formula, symmetry, case, measured, method, remark, theoretical band gap [eV]
Zn3S2Se, "Imm2, orthorhombic", -, -, HSE06@PBE, -, 2.93
alpha-quartz BeF2, -, -, -, PBE, -, 8.50
(11-20)-oriented In2NP surface, "P3m1, trigonal", 3.9 Å thick, -, HSE06, -, 2.43
(001)-oriented Fe4Co surface, "C2/c, monoclinic", 4.4 Å thick, -, PBEsol, doubtful, 0.00
(100)-oriented Ga4AlAs5 surface, "Imm2, orthorhombic", 4.0 Å thick, "Al0.2Ga0.8As (alloy, F-43m): band gap 1.76 eV (film, low temperature, -400 mV bias, photocurrent onset)", HSE06@PBE, -, 2.35
(001)-oriented In2Ga surface, "I4/mmm, tetragonal", 6.3 Å thick, -, PBEsol, -, 0.00
MnTiO3-II, -, -, -, HSE06, not the ground state, 2.68
Ge2SnSi3N8, C2, -, -, HSE06@PBE, -, 3.76
SnSe2, Fd-3m, "(001) surface, 11.1 Å film", "bulk SnSe2 (phase not stated): band gap 1.0 eV (indirect, bulk)", PBEsol+D3(BJ), -, 0.21
GeSi2N4, "R3m, rhombohedral", -, -, r2SCAN+rVV10, -, 3.11
(001)-oriented MgSnO3 surface, "C2/m, monoclinic", 18.1 Å thick, "MgSnO3 (phase not stated): optical gap 3.38 eV (film, direct allowed, spray-deposited from 1:1 Mg:Sn solution, annealed at 500 C, Tauc plot)", PBEsol, -, 1.94
tetragonal ZrO2, -, -, band gap 5.8 eV (tetragonal), HSE03, -, 5.44